Computed values

crystal	space group	functional	result
CrB-type ZrAl	Cmcm	the RPA on formation and cohesion (on PBEsol's orbitals)	cohesive energy by the RPA 5.09 eV per atom
Zr2Hg	I4/mmm	the RPA on formation and cohesion (on PBEsol's orbitals)	cohesive energy by the RPA 4.33 eV per atom
LiSiB	F-43m	the RPA on formation and cohesion (on PBEsol's orbitals)	cohesive energy by the RPA 3.95 eV per atom; formation energy by the RPA -0.18 eV per atom
TiCuAl2	P4/mmm	the RPA on formation and cohesion (on PBEsol's orbitals)	cohesive energy by the RPA 3.88 eV per atom